r²SCAN+rVV10 gives Nb4S8Si (F-43m) a formation energy from the elements of -1.13 eV atom⁻¹.
r²SCAN+rVV10 gives CrGeTe3 (R-3) a shear modulus G of 19 GPa and a Young's modulus of 47 GPa.
r²SCAN predicts that CaMgMo2N4 (P21/m) has a net magnetic moment μ of 0.00 μB/atom.
r²SCAN gives Ag3O12V4 (C2) a density of 4.34 g/cm³, an E_compound − E_competing phases of 29 meV/atom, an E_coh of 5.13 eV atom⁻¹ and an electronic DOS g(E_F) of 0.30 per eV per atom.
r²SCAN predicts that BaPt2O5 (P-1) has a density of 8.05 g/cm³, an E_compound − E_competing phases of 43 meV/atom and an E_coh of 4.73 eV atom⁻¹.
HSE06 gives Cs2Fe2HfO3(PO4)2 (P321) a maximum local magnetic moment of 3.65 μB, a magnetization of 0.00 T and a lowest energy among non-FM spin configurations, referenced to FM of -333 meV per magnetic atom.
r²SCAN+U gives LiMg8Mn2ScV3O15 (P1) a bulk modulus of 164 GPa.
r²SCAN+rVV10 predicts that AcRhS3 (Pnma) has a shear modulus G of 47 GPa and a Young's modulus of 121 GPa.